HSEsol gives the (111) surface of ReRb2Cl6 [Fm-3m] (d_slab = 11.5 Å) (remark: not the ground state; doubtful: it includes the strain energy of another functional's geometry) a surface energy of 0.07 J/m².
HSE predicts that the (100) surface of Co2N [Pnnm] (8.4 Å film) has a computed band gap of 0.00 eV.
HSE predicts that the Si_Al defect in Al6ZnPdSr2 [R-3] (1 in every 24 substituted) (remark: doubtful: it includes the strain energy of another functional's geometry) has a substitution energy of 0.52 eV.
mBEEF gives Sc2SbSe [P-6m2] a density of states within about 0.2 eV of the Fermi level of 0.437 states/eV per atom and a mean Fermi velocity of 4.406 10⁵ m/s.
r2SCAN+D3(BJ)-ATM gives the I_Br defect in OsCs2Cl5Br [I4mm] (1 in every 4 substituted) (remark: doubtful: the cells may differ in a second way, such as a distortion that only some of them made, so their differences needn't come from the stated change) a density of states within about 0.4 eV of the Fermi level of 0.314 states/eV per atom and a spin polarisation near the Fermi level of -97.45 %.
GGA-PBEsol gives the (001) surface of Pd5Ag2 [C2/c] (3.6 Å film) a work function of 4.76 eV.
r²SCAN gives La2YPt4Ga3 [C222] a density of states within about 0.4 eV of the Fermi level of 0.587 states/eV per atom.
HSE predicts that the Ge_Al defect in AlWO4 [C2/m] (1 in every 6 substituted) has a substitution energy of 4.37 eV.